DFT results

At the HSE12s level, a (100) slab of MgHfZn (approximately 8 Å thick, with In on the outermost Mg sites) shows a computed band gap Eg of 0.00 eV.